Hg2La(10-10) surface [P63/mmc] by DFT-r2SCAN => surface energy per unit area 0.79 J/m^2